According to r2SCAN-L, CaMg6VO8 (P4/mmm) has a largest local magnetic moment (spin contribution) of 2.564 μ_B.
At the PBEsol level, a film with its surfaces parallel to the (110) planes of AgRhTi₄ (~8 Å thick, outermost Rh replaced by Au) shows a magnetic moment of 0.29 μB/atom.
At the PBEsol+DMFT level, a (0 1 0)-oriented surface of SnPd₂BaSb (P2₁/m, no. 11) (film thickness 7.0 Å) shows a theoretical energy gap of 0.00 eV.
According to PBEsol+DMFT, NbAu (Cmme) has a largest local d moment surviving at long times in the paramagnet of 0.099 μ_B, a max. instantaneous d moment of 1.743 μ_B and a mass enhancement m*/m of 1.086.
According to r²SCAN, a (1 1 0)-oriented surface of AlMnSi (I4mm, no. 107) (film thickness 10.6 Å) (remark: doubtful) has an E_surf of 1.65 J m⁻².
According to SevenNet-l3i5 (machine-learned potential), a neutral helium interstitial defect in MgTe (Imm2, no. 44) (biaxially strained by +0.5% in the (110) plane, supercell of 32 atoms, magnesium-rich) has a ΔE_f of -0.01 eV.
According to PBEsol, an arsenic-for-tellurium substitution (next to 3 Ti) in a sheet of Ti₃ZrTe₈ (1 of 24 replaced) (remark: doubtful) has an electron work function of 4.99 eV.
At the r²SCAN level, InAl₃Pt₄Ta₄ (P4̄3m, no. 215) shows a hole effective mass (harmonic mean over directions) of 0.244 mₑ, a polycrystalline shear modulus in the Voigt-Reuss-Hill approximation of 85.02 GPa, a polycrystalline Young's modulus (Hill) of 221.4 GPa, a mixing enthalpy with respect to F4̄3m TaPtAl and F4̄3m TaPtIn of 4.273 meV/atom, a Poisson's ratio (Voigt–Reuss–Hill average) of 0.302 and a polycrystalline longitudinal elastic wave velocity v_l of 4.886 km/s.
At the r2SCAN+D3(BJ) level, an isolated sheet of HfCu₂Se₃ (P2₁/m, no. 11) (1L) shows a cleavage energy E_cl of 0.39 J m⁻².
According to r²SCAN, RhTaSi (Pnma, no. 62) has a density of states within about 0.4 eV of the Fermi energy of 0.297 states/eV per atom.
According to PBEsol, GaIr₆Ru (P4/mmm, no. 123) has a density of states within about 0.4 eV of the Fermi energy of 0.695 states/eV per atom.
At the BEEF-vdW level, a (1 1 0)-oriented surface of VZr₂N₂ (C2/m, no. 12) (film thickness 4.1 Å) shows a density of states within about 0.2 eV of the Fermi energy of 0.644 states/eV per atom.
According to HSE06, a (1 0 0)-oriented surface of Mg₂SrO₃ (Immm, no. 71) (film thickness 8.3 Å) has an E_surf of 1.47 J m⁻².
At the BLYP level, the (010) surface of Fe2Pt3 (Fdd2) (12.9 Å film) (remark: doubtful: the cells may differ in a second way, such as a distortion that only some of them made, so their differences needn't come from the stated change) shows a magnetic moment of 1.44 μB/atom.
According to LDA, a (0 1 0)-oriented surface of Ga₃P₂As (Cc, no. 9) (film thickness 17.5 Å) has an E_vac − E_CBM of 4.39 eV.
According to HSE12, BeCdZnTe3 (P3m1) has a theoretical minimum direct band gap of 2.397 eV.